Simulation summary

We ran r²SCAN on an O atom (bonded to 3 In at 2.11 to 2.15 Å) in amorphous InGaZnO₄ cooled from the melt at 270 K/ps (non-defective cell, melt-quench realization 1) (remark: such values missed their lab check; a learned potential made the glass; the sign means little, as η is near 1) and found that its oxygen-17 quadrupolar coupling C_Q is 4.59 MHz and its ηQ is 0.94. We ran LAK on r²SCAN geometries on an O atom (bonded to 4 In; 2.34 Å from the defect) at interstitial H (charge +1; as a hydroxyl; nearest metals In at 2.7 Å, In at 2.7 Å, In at 2.8 Å, In at 3.0 Å and In at 3.1 Å) in amorphous In-Ga-Zn-O (In:Ga:Zn = 4:1:1) (remark: such values missed their lab check; a learned potential made the glass; the structure isn't a minimum in HSE06; includes a lasting rearrangement of the glass) and found that its oxygen-17 quadrupolar coupling C_Q is 3.09 MHz. We ran HSE06 on r²SCAN geometries on an O atom (bonded to 2 In and 2 Ga; 3.09 Å from the defect) at an O vacancy holding two H (charge 0; as two H on metals; the missing O was bonded to 1 In, 1 Ga and 2 Zn; nearest metals Zn at 1.7 Å, Ga at 1.9 Å, Zn at 2.3 Å, In at 2.4 Å and Zn at 3.5 Å) in amorphous In-Ga-Zn-O (In:Ga:Zn = 1:3:2) (remark: such values missed their lab check; a learned potential made the glass) and found that its oxygen-17 quadrupolar coupling C_Q is 1.52 MHz. When an O atom (bonded to 1 In and 3 Ga at 1.87 to 2.62 Å) in amorphous In-Ga-Zn oxide (In:Ga:Zn = 1:4:1) (defect-free, quenched sample 2) is calculated with LAK on r²SCAN geometries (remark: such values missed their lab check; a learned potential made the glass), the oxygen-17 quadrupolar coupling C_Q is 4.02 MHz. When an O atom (bonded to 3 Ga; 3.01 Å from the defect) at an O vacancy (charge 0; the missing O was bonded to 3 Ga; nearest metals Ga at 1.5 Å, Ga at 1.9 Å, Ga at 2.5 Å, Ga at 3.1 Å and Ga at 3.5 Å) in amorphous gallium zinc oxide with an atomic Ga:Zn ratio of 5:1 is calculated with LAK on r²SCAN geometries (remark: such values missed their lab check; a learned potential made the glass), the oxygen-17 quadrupolar coupling C_Q is 5.35 MHz. When an O atom (bonded to 2 Ga and 1 Zn at 1.80 to 1.98 Å) in amorphous Ga-Zn oxide (Ga:Zn = 2:1) (defect-free, quenched sample 1) is calculated with r²SCAN (remark: such values missed their lab check; a learned potential made the glass; the sign means little, as η is near 1), the oxygen-17 quadrupolar coupling C_Q is 4.83 MHz and the ηQ is 0.96. When an O atom (bonded to 3 In and 1 Zn; 2.46 Å from the defect) at an O vacancy (charge +2; the missing O was bonded to 2 In, 1 Ga and 1 Zn; nearest metals Ga at 2.1 Å, Zn at 2.4 Å, In at 2.4 Å, In at 2.6 Å and Ga at 3.2 Å) in amorphous In-Ga-Zn-O (In:Ga:Zn = 2:1:2) is calculated with LAK on r²SCAN geometries (remark: such values missed their lab check; a learned potential made the glass), the oxygen-17 quadrupolar coupling C_Q is 3.03 MHz. We ran r²SCAN with semicore states on an O atom (bonded to 1 In and 3 Zn at 1.94 to 2.21 Å) in amorphous In-Ga-Zn-O (In:Ga:Zn = 1:1:2) (non-defective cell, melt-quench realization 4) (remark: such values missed their lab check; a learned potential made the glass) and found that its oxygen-17 quadrupolar coupling C_Q is 1.59 MHz. When an O atom (of a hydroxyl; neighbours In at 2.20 Å (which has 5 O), In at 2.23 Å (6 O), In at 2.25 Å (6 O); H at 1.012 Å; 1.01 Å from the defect) at an O vacancy holding two H (charge +2; as one H on metal and a hydroxyl; the missing O was bonded to 4 In; nearest metals In at 2.1 Å, In at 2.2 Å, In at 2.3 Å, In at 2.6 Å and In at 3.6 Å) in amorphous indium gallium oxide with an atomic In:Ga ratio of 2:1 is calculated with HSE06 on r²SCAN geometries (remark: such values missed their lab check; a learned potential made the glass; the sign means little, as η is near 1), the oxygen-17 quadrupolar coupling C_Q is 3.27 MHz and the ηQ is 0.99. We ran LAK on r²SCAN geometries on an O atom (bonded to 1 In, 1 Ga and 2 Zn; to 1 In, 1 Ga and 1 Zn without the defect; 3.30 Å from the defect) at interstitial H (charge +1; as a hydroxyl; nearest metals Zn at 2.5 Å, Ga at 2.5 Å, In at 2.6 Å, Ga at 2.7 Å and In at 2.8 Å) in amorphous In-Ga-Zn-O (In:Ga:Zn = 2:1:1) (remark: such values missed their lab check; a learned potential made the glass) and found that its oxygen-17 quadrupolar coupling C_Q is 3.89 MHz. When an O atom (bonded to 1 In, 1 Ga and 1 Zn; 3.17 Å from the defect) at interstitial H (charge +1; as a hydroxyl; nearest metals Zn at 2.5 Å, Zn at 2.7 Å, Zn at 2.8 Å, In at 2.9 Å and Ga at 3.6 Å) in amorphous In-Ga-Zn-O (In:Ga:Zn = 4:2:3) is calculated with r²SCAN (remark: such values missed their lab check; a learned potential made the glass), the oxygen-17 quadrupolar coupling C_Q is 4.30 MHz and the ηQ is 0.51. When an O atom (bonded to 3 Ga; 2.94 Å from the defect) at an O vacancy holding one H (charge +1; as H on metal; the missing O was bonded to 1 In and 2 Ga; nearest metals Ga at 2.1 Å, In at 2.3 Å, Ga at 2.7 Å, Ga at 3.3 Å and In at 3.5 Å) in amorphous indium gallium oxide with an atomic In:Ga ratio of 3:1 is calculated with r²SCAN (remark: such values missed their lab check; a learned potential made the glass), the oxygen-17 quadrupolar coupling C_Q is 4.37 MHz and the ηQ is 0.61. When an O atom (bonded to 2 In and 2 Ga at 1.90 to 2.41 Å) in amorphous In-Ga-Zn-O (In:Ga:Zn = 3:2:1) (non-defective cell, melt-quench realization 1) is calculated with r²SCAN with semicore states (remark: such values missed their lab check; a learned potential made the glass), the oxygen-17 quadrupolar coupling C_Q is 3.62 MHz. When an O atom (bonded to 2 In and 2 Zn; 3.00 Å from the defect) at an O vacancy (charge 0; the missing O was bonded to 3 In and 1 Ga; nearest metals In at 1.3 Å, Ga at 2.0 Å, In at 2.4 Å, In at 2.5 Å and Zn at 3.1 Å) in amorphous In-Ga-Zn oxide (In:Ga:Zn = 1:2:1) is calculated with HSE06 on r²SCAN geometries (remark: such values missed their lab check; a learned potential made the glass), the oxygen-17 quadrupolar coupling C_Q is -2.05 MHz. We ran r²SCAN with semicore states on an O atom (bonded to 2 Ga and 1 Zn at 1.83 to 1.93 Å) in amorphous In-Ga-Zn-O (In:Ga:Zn = 2:2:1) (non-defective cell, melt-quench realization 2) (remark: such values missed their lab check; a learned potential made the glass) and found that its oxygen-17 quadrupolar coupling C_Q is 5.26 MHz. When an O atom (bonded to 2 Ga and 1 Zn at 1.84 to 1.90 Å) in amorphous In-Ga-Zn-O (In:Ga:Zn = 1:3:6) (non-defective cell, melt-quench realization 3) is calculated with r²SCAN with semicore states (remark: such values missed their lab check; a learned potential made the glass), the oxygen-17 quadrupolar coupling C_Q is 5.51 MHz.